{"formula": "Cu2InFeSe4", "sg": "I-42m", "case": "(100) surface, 5.6 Å film", "xc": "HSE06", "maximum spin magnetic moment on a single atom [μB]": 3.703}
{"formula": "Zn3WN4", "sg": "Pmn21", "case": "Bi substituting for Zn (site 2 of 2), 1 in 12", "xc": "HSE06", "substitution energy [eV]": 4.2}
{"formula": "ZrRhGa intermetallic", "sg": "P-62m", "case": "(10-10) surface, 6.2 Å thick layer", "xc": "PBEsol", "mean density of states in a window of roughly ±0.2 eV centred on E_F [states/eV per atom]": 1.091}
{"formula": "Pd5Ni", "sg": "R32", "case": "(10-10) surface, 6.7 Å film", "xc": "vdW-DF2", "mean density of states in a window of roughly ±0.2 eV centred on E_F [states/eV per atom]": 1.419, "maximum spin magnetic moment on a single atom [μB]": 1.046}
{"formula": "lacunar spinel V4GaSe8", "sg": "F-43m", "case": "iron substituting for vanadium, 6.25% Fe substitution", "xc": "PBEsol", "lattice parameter along the a axis [Å]": 10.01, "⟨d⟩ from the doped site to its 9 NNs [Å]": 2.588, "relative change in volume per atom [%]": -1.070}
{"formula": "RbNaCuP (rubidium sodium copper phosphide)", "sg": "P21/m", "case": "neutral missing copper atom, supercell size: 32 atoms", "xc": "r2SCAN", "calculated largest energy gap near the Fermi level [eV]": 0.864, "calculated HOMO-LUMO gap [eV]": 0.000}
{"formula": "Ga3Al2N2P3", "sg": "I-4m2", "xc": "r2SCAN+D3(BJ)", "direction-averaged hole mass m_h (harmonic mean) [m_0]": 0.284}
{"formula": "Pt3Cu4 intermetallic", "sg": "I4/mmm", "case": "(101) surface, 8.2 Å thick layer", "xc": "PBEsol", "work function [eV]": 5.0}
{"formula": "MgIn6Sn2 intermetallic", "sg": "P-3m1", "case": "(10-11) surface, 8.2 Å thick layer", "xc": "HSE06", "remark": "doubtful", "mean density of states in a window of roughly ±0.2 eV centred on E_F [states/eV per atom]": 0.357}
{"formula": "Hf2MnRh intermetallic", "case": "thin (110)-oriented layer, ~9 Å thick", "xc": "PBEsol+DMFT", "largest paramagnetic-state d-shell local moment at long times [μB]": 2.387, "largest instantaneous d-shell moment m_inst [μB]": 2.860}
{"formula": "Co4Ni intermetallic", "sg": "Immm", "case": "(001) surface, 6.1 Å thick layer", "xc": "HSE06", "remark": "doubtful: it includes the strain energy of another functional's geometry", "E_surf [J/m²]": 2.3}
{"formula": "Pd2Ga2Cd", "sg": "P-3m1", "xc": "r2SCAN", "atomic volume [A^3/atom]": 18}